Calculated properties

| Compound | Symmetry | System | Theory | Volume [Å³/atom] |
|---|---|---|---|---|
| ZrRhAl<sub>5</sub> | P4/mmm, tetragonal | -1.6% (100) biaxial strain | vdW-DF3-opt2 | 16.6 |
| chromium gallium carbide MAX phase | - | - | r²SCAN | 10.9 |